Computed values

When TiRh2 in Cmmm is calculated with DFT-r2SCAN, the bulk modulus is 231 GPa.